Within DFT (r2SCAN), a copper-on-aluminum substitution in nickel aluminum oxide NiAl₂O₄ (space group I4₁/amd) (1/8 substitution) (remark: doubtful: it includes the strain energy of another functional's geometry) is found to have a substitution energy of 5.16 eV.
A sodium-on-zinc substitution in ilmenite-type ZnSiO₃ (space group R-3) (1/8 substitution) was studied in DFT (r2SCAN), where its substitution energy equals 1.76 eV.
Within DFT (r2SCAN), a platinum-on-gallium substitution in Sc-Ag-Ga compound Sc₂AgGa (space group Fm-3m) (1/8 substitution) is found to have a substitution energy of -1.32 eV.
Within SevenNet-0 (machine-learned potential), Zr substituting for Al in AlB2 (space group P6/mmm) (1 in 18) is found to have a substitution energy of -2.82 eV.
Within hybrid DFT (HSE06), a tin-on-silicon substitution in Ag₂SiS₃ (space group Cmc2₁) (1/6 substitution) is found to have a substitution energy of 0.97 eV.
Within DFT (r2SCAN), a germanium-on-phosphorus substitution (site 4 of 5) in In₄Al₂NP₅ (space group Pm) (1/10 substitution) is found to have a substitution energy of 1.77 eV.
A niobium-on-tantalum substitution in Ta-V-W-Mo compound TaVW₄Mo₂ (space group P-4m2) (1/4 substitution) was studied in DFT (PBEsol), where its substitution energy equals 0.11 eV.
Within hybrid DFT (HSE06), a germanium-on-arsenic substitution in ScAsTe (space group P4/nmm) (1/8 substitution) (remark: doubtful) is found to have a substitution energy of 0.53 eV.
A germanium-on-silicon substitution (site 1 of 3) in cobalt molybdenum silicide Co₂MoSi₃ (space group R3m) (1/12 substitution) was studied in DFT (r2SCAN), where its substitution energy equals 0.60 eV.
Within PET-OMat-S (machine-learned potential), an aluminum-on-iridium substitution (site 2 of 2) in Pu-Ir compound Pu₂Ir (space group P31m) (1/9 substitution) is found to have a substitution energy of 1.59 eV.
Ni substituting for Pt in Sr2PtPd3 (space group R-3m) (1 in 4) was studied in DFT (LDA) (remark: doubtful: it includes the strain energy of another functional's geometry), where its substitution energy equals 1.31 eV.
Within PBEsol+D3(BJ), an arsenic substitutional in face-centered cubic Au (1/27 substitution) (remark: doubtful: it includes the strain energy of another functional's geometry) is found to have a substitution energy of 0.56 eV.